First-principles data

r2SCAN gives Mg2OS in Pmmn a first-order pressure coefficient of the electronic gap of -9.9 meV/GPa, a calculated dE_g/d ln V of 0.97 eV, a calculated volume deformation potential of the minimum direct band gap of 1.10 eV and a bulk modulus of 98.7 GPa. r2SCAN gives Ba2YBiO6 in C2/m a first-order pressure coefficient of the electronic gap of 57.4 meV/GPa, a calculated dE_g/d ln V of -7.27 eV, a calculated volume deformation potential of the minimum direct band gap of -7.41 eV and a bulk modulus of 127 GPa.